Calculations on Co3ZrO5 (space group Pca21) with r2SCAN+U yield a mass per unit volume of 5.53 g/cm³ and an energy relative to the most stable decomposition products of 26 meV atom⁻¹.
With r2SCAN+D4, we obtain for Bi2ZnTiO6 (space group C2/m) a mass per unit volume of 6.58 g/cm³.
With r2SCAN+rVV10, we obtain for Ni2Sb2Se5 (space group P6_3/mmc) a mass per unit volume of 6.33 g/cm³, an energy relative to the most stable decomposition products of 57 meV atom⁻¹ and a cohesive energy of 3.49 eV per atom.
Calculations on W2Si (space group I4/mcm) with r2SCAN meta-GGA yield a mass per unit volume of 15.20 g/cm³, an energy relative to the most stable decomposition products of 21 meV atom⁻¹, a cohesive energy of 7.00 eV per atom and a density of states at the Fermi level of 0.54 per eV per atom.
Calculations on NaNi3O6 (space group Cmcm) with r2SCAN+U+rVV10 yield a mass per unit volume of 4.34 g/cm³ and an energy relative to the most stable decomposition products of 33 meV atom⁻¹.
Calculations on Y2CoTi2N5 (space group C2/m) with r2SCAN meta-GGA yield a mass per unit volume of 6.04 g/cm³, a cohesive energy of 6.17 eV per atom and a density of states at the Fermi level of 0.081 per eV per atom.
With r2SCAN meta-GGA, we obtain for Cu2IrO4 (space group P4_122) a mass per unit volume of 8.43 g/cm³, an energy relative to the most stable decomposition products of 136 meV atom⁻¹, a cohesive energy of 4.46 eV per atom and a density of states at the Fermi level of 0.38 per eV per atom.
Calculations on V2OCl4 (space group P2) with r2SCAN+U+rVV10 yield a mass per unit volume of 2.96 g/cm³ and an energy relative to the most stable decomposition products of 74 meV atom⁻¹.
With r2SCAN meta-GGA, we obtain for Nb6BiSb (space group F4_132) a mass per unit volume of 9.81 g/cm³, an energy relative to the most stable decomposition products of -1 meV atom⁻¹, a cohesive energy of 5.63 eV per atom and a density of states at the Fermi level of 0.34 per eV per atom.
Calculations on LuMoO4 (space group C2/c) with r2SCAN+U yield a mass per unit volume of 7.90 g/cm³ and an energy relative to the most stable decomposition products of -13 meV atom⁻¹.
With r2SCAN meta-GGA, we obtain for La8Ir5Cu (space group I-4) a mass per unit volume of 9.64 g/cm³, an energy relative to the most stable decomposition products of 9 meV atom⁻¹, a cohesive energy of 5.75 eV per atom and a density of states at the Fermi level of 0.23 per eV per atom.
Calculations on ZnSi2Bi2 (space group P2_1/c) with r2SCAN+rVV10 yield a mass per unit volume of 7.03 g/cm³, an energy relative to the most stable decomposition products of 86 meV atom⁻¹, a cohesive energy of 3.20 eV per atom and a density of states at the Fermi level of 0.12 per eV per atom.
Calculations on FeCo2Ga4 (space group R-3m) with r2SCAN meta-GGA yield a mass per unit volume of 8.18 g/cm³, a cohesive energy of 3.77 eV per atom and a density of states at the Fermi level of 0.453 per eV per atom.
With r2SCAN+U, we obtain for MnMoBO4 (space group Pnma) a mass per unit volume of 5.09 g/cm³ and an energy relative to the most stable decomposition products of 23 meV atom⁻¹.
With r2SCAN meta-GGA, we obtain for Nb2MnAl5 (space group P-4m2) a mass per unit volume of 4.92 g/cm³, an energy relative to the most stable decomposition products of 38 meV atom⁻¹, a cohesive energy of 4.64 eV per atom and a density of states at the Fermi level of 0.31 per eV per atom.
Calculations on ScRu3Au (space group Pbcm) with r2SCAN meta-GGA yield a mass per unit volume of 11.63 g/cm³, an energy relative to the most stable decomposition products of 161 meV atom⁻¹, a cohesive energy of 5.50 eV per atom and a density of states at the Fermi level of 0.81 per eV per atom.
Calculations on VSb2Se7 (space group C2/m) with r2SCAN+rVV10 yield a mass per unit volume of 5.40 g/cm³, an energy relative to the most stable decomposition products of 72 meV atom⁻¹, a cohesive energy of 3.28 eV per atom and a density of states at the Fermi level of 0.04 per eV per atom.
Calculations on Sr3La3Al3Ti2ReO18 (space group Cm) with HSE06 hybrid DFT yield a mass per unit volume of 6.45 g/cm³ and an energy relative to the most stable decomposition products of 28 meV atom⁻¹.
With r2SCAN meta-GGA, we obtain for melilite-type Sr2Al2SiO7 a mass per unit volume of 3.81 g/cm³, an energy relative to the most stable decomposition products of 31 meV atom⁻¹ and a cohesive energy of 6.24 eV per atom.
Calculations on Cr3ZnB (space group P4mm) with r2SCAN meta-GGA yield a mass per unit volume of 5.72 g/cm³, an energy relative to the most stable decomposition products of 444 meV atom⁻¹, a cohesive energy of 3.38 eV per atom and a density of states at the Fermi level of 0.30 per eV per atom.
Calculations on Cr4Tc2NiAl2B6 (space group Cmmm) with r2SCAN meta-GGA yield a mass per unit volume of 6.72 g/cm³, an energy relative to the most stable decomposition products of 7 meV atom⁻¹, a cohesive energy of 5.51 eV per atom and a density of states at the Fermi level of 0.42 per eV per atom.
Calculations on BaV4O10·4H2O (space group P-1) with r2SCAN+U yield a mass per unit volume of 3.36 g/cm³ and an energy relative to the most stable decomposition products of 12 meV atom⁻¹.
Calculations on AuAlWO6 (space group Pc) with r2SCAN meta-GGA yield a mass per unit volume of 8.49 g/cm³, an energy relative to the most stable decomposition products of 119 meV atom⁻¹ and a cohesive energy of 5.43 eV per atom.
Calculations on TlGaO3 (space group R-3) with r2SCAN meta-GGA yield a mass per unit volume of 9.02 g/cm³, an energy relative to the most stable decomposition products of 51 meV atom⁻¹ and a cohesive energy of 4.07 eV per atom.